Calculated properties

crystal  case  method  remark  result
16-formula-unit anatase TiO2 cell containing 1 substitutional Lu_Ti and 1 interstitial H_i  most stable configuration found, stress-free, Pm symmetry  r²SCAN+rVV10  not checked against measurements; 4f levels left out  O contribution to the valence band maximum 0.96; Ti character of the CBM 0.97
reaction Co(EtCp)2* → Co(EtCp)* + (EtCp)* on Si-terminated CoSi2(111) precovered with 8.1 H per nm²  cell cross-section 1.49 nm^2  harmonic transition-state theory on r²SCAN+rVV10//rev-vdW-DF2  the same calculation in rev-vdW-DF2 missed its lab check on clean surfaces' barriers; the layer has a lower arrangement that the search missed; any barrier to entering the layer is left out; the saddle is mainly another motion than the bond's breaking; may be too fast, as any rise to the separated fragments isn't counted  log₁₀ of the reaction probability per gas-surface collision at 300 °C, without blocking by the layer -5.2
reactant complex of the gas-phase reaction Hf(MeCp)2(CH3)2 + SiF(OH)(OSiH3)2 → Hf(OSiF(OSiH3)2)(MeCp)(CH3)2 + MeCpH  singlet; second reactant: a molecular model of a silanol beside a fluoride; surface modeled: silica; MeCpH: 1-methylcyclopentadiene  r²SCAN-D4//ωB97X-D3(BJ)  not checked against measurements  298 K enthalpy referenced to the isolated reactants -32.6 kJ mol⁻¹
monoclinic hafnium(IV) oxide  S_O-H_i pair, O site with Hf coordination number 3 and average bond distance 2.08 Å, supercell moment 1 μB for charge +2, 0 μB for charge +1  HISS  it has rearranged away from the named sites; one charge is never the lowest (negative U); the host also self-traps holes; such values missed their lab check  luminescence band width at 0 K for capture of a hole by the defect with charge +1 0.49 eV
Al substituting for Si at the tetragonal MoSi2(110)/N-terminated TiN(111) coincidence interface  A = 0.71 nm² per solute, coincidence lattice of 4:9 surface meshes, azimuthal rotation 0.1°, TiN strained by 0.9% and 0.6%  r2SCAN meta-GGA  not checked against measurements; an idealized interface, with no sites tried inside the TiN  impurity segregation energy at the most favourable site with respect to a substitutional lattice site in bulk MoSi2 (negative = exothermic) -0.68 eV
ZrO2:Ti (Pca2₁, Ti on 12.5% of cation sites)  +2% biaxial strain relative to the polar phase's (001) plane, lowest-energy orientation for this phase, one Zr28Ti4O64 SQS cell  r2SCAN meta-GGA  not checked against measurements  calculated E_gap (counting any defect levels) 3.64 eV
amorphous InGaZnO4 of low density (5.53 g/cm³)  nearest metal to an H on metal at an O vacancy holding one H (charge -1; with two electrons trapped on metals)  r²SCAN ΔSCF  not checked against measurements; a learned potential made the glass; without the cell's charged background, about 0.2 eV higher per unit of positive charge; most sites may ionize in a larger cell; some sites include a lasting rearrangement of the glass; most sites are probably less stable than at charge +1  average Zn 2p chemical shift at 8 zinc sites from the mean zinc binding energy in the defect-free film 0.17 eV; minimum Zn 2p core-level binding-energy shift over 8 Zn sites (relative to the Zn mean in the defect-free film) -0.28 eV; highest zinc 2p binding-energy shift among the 8 sites occupied by zinc, with that element's mean in the defect-free film taken as zero 0.45 eV
non-crystalline Ga-Zn oxide of metal composition Ga:Zn = 5:1  O atom (bonded to 3 Ga; 3.00 Å from the defect) at an O vacancy (charge +2; the missing O was bonded to 3 Ga; nearest metals Ga at 1.5 Å, Ga at 2.0 Å, Ga at 2.8 Å, Ga at 3.0 Å and Ga at 3.4 Å)  r2SCAN meta-GGA  such values missed their lab check; a learned potential made the glass  ¹⁷O QCC (C_Q) 6.20 MHz; electric field gradient asymmetry parameter 0.26